DFT results

* amorphous Si30B8O72 (borosilicate glass, 4 B : 15 Si), reaction Si-O + HCl → Si-Cl + H-O of one molecule with one Si-O bond, at one 1.62 Å bond picked for a low transition state, with the attacked Si bonded to 4 O, and the leaving O to 1 B and 1 Si at an angle of 136° to the bond, with the molecule beside it, before it reacts: r2SCAN+rVV10 (remark: the glass is a bond-switching model) distance from the attacked Si to the leaving O 1.63 Å, distance from the attacked Si to the molecule's Cl 3.50 Å, distance from the molecule's Cl to the transferred H 1.29 Å, distance from the leaving O to the transferred H 1.95 Å
* amorphous mixed oxide of indium, gallium and zinc in the atomic proportions 1:2:1, H atom (neighbours Zn at 1.71 Å (which has 3 O), In at 1.98 Å (4 O); nearest O at 2.72 and 2.80 Å) at an O vacancy holding one H (charge 0; as H on metal; the missing O was bonded to 1 In, 1 Ga and 1 Zn; nearest metals Zn at 1.7 Å, Ga at 2.0 Å, In at 2.6 Å, Ga at 3.1 Å and Ga at 3.3 Å): DFT-r2SCAN (remark: a learned potential made the glass; it may ionize in a larger cell; this form is never the stable one in HSE06) net s spin on the atom (in its PAW sphere) 0.023 electrons
* wz-Zn0.67Mg0.33O with Zr and compensating vacancies on 4.17% and 4.17% of the cation lattice sites, respectively, σ = 0, Zn28Mg16Zr2O48 SQS (one configuration), lowest path found for P reversal of 48 f.u., no constraint on the path: HSE06 on r2SCAN+rVV10 geometries (remark: not checked against measurements) switching barrier 25.4 meV per formula unit
* diamond cubic Si (space group Fd-3m), Se on Si's site next to interstitial Ni, in its lowest form at each charge: DD-r2SCAN transition level above valence band (+1/0) 0.68 eV, pressure coefficient of the transition level's height above the valence band (+1/0) -19 meV/GPa, pressure coefficient of the transition level's depth below the conduction band (+1/0) 2 meV/GPa
* MgZnO2:Al (space group Pmc2₁) with Al substituting 6.25% of Zn, [Al_Zn] = 1.3×10²¹ cm⁻³, ordered alloy, neutral dopants in a periodic supercell, undoped r2SCAN lattice parameters, without SOC: DFT-r2SCAN (remark: the same calculation in HSE06 missed its lab check) optical effective mass along a (undoped host with as many electrons in rigid bands) 0.496 m_e, optical effective mass along b (undoped host with as many electrons in rigid bands) 0.516 m_e, optical effective mass along c (undoped host with as many electrons in rigid bands) 0.505 m_e
* zinc on the silicon site near the interface of a-SiO2 on a-InGaZnO4, 2.3 Å into the amorphous SiO2 from interface 1, at a site bonded to 4 O, Fermi level at the VBM of amorphous InGaZnO4, against hcp Zn and Si: DFT-r2SCAN (remark: one site in one model; not checked against measurements) formation energy (charge -1) 9.30 eV, formation energy (charge -2) 11.06 eV
* α-cristobalite SiO2(101) with a single-silanol density of 4.9 nm⁻², band of the bend of OH bonded to Si (mixed with the symmetric Si-O stretch of OH bonded to Si; the 6th highest in wavenumber of 6 such; one mode per cell) at the reacting site before the step Si-O-H* + HfCl4 → Si-O-HfCl3* + HCl (earlier: SiCl4 binds at O-H and loses Cl as HCl, then H2O replaces the grafted group's Cl with OH, releasing HCl (three times)), 1.6 nm² supercell: r2SCAN+rVV10 (remark: such values missed their lab check in r2SCAN+rVV10) harmonic wavenumber 805 cm-1
* beta-gallium(III) oxide (space group C2/m), magnesium at the gallium position complexed with nitrogen at the oxygen position (Mg_{Ga}–N_{O}), charge +3, spin 1/2, on the O site with 3 Ga at a mean 1.91 Å and the Ga site with 6 O at a mean 2.00 Å, about C1 symmetry, nucleus: O with 1 N at 1.34 Å, 1 Ga at 1.98 Å and 1 Mg at 2.17 Å, 1.34 Å from the atom with the most spin: DFT-HSE06 isotropic ¹⁷O hyperfine coupling a -22.1 MHz, axial ¹⁷O hyperfine coupling b (A∥ = a + 2b) -27.6 MHz, quadrupole coupling eQVzz/h of ¹⁷O -12.6 MHz, field-gradient asymmetry η 0.79, net spin on the atom (in its Voronoi cell) 0.146 electrons, net s spin on the atom (in its PAW sphere) 0.003 electrons